[harmonic transition-state theory on r²SCAN+rVV10//rev-vdW-DF2] elementary step *Al(CH3)2 + *MoO2Cl2 → *Al(CH3)2Cl + *MoO2Cl on the Mo(111) surface (remark: the same calculation in rev-vdW-DF2 missed its lab check on barriers): log10(k_rev/s⁻¹) at 300 °C, per site at unit coverages = 7.3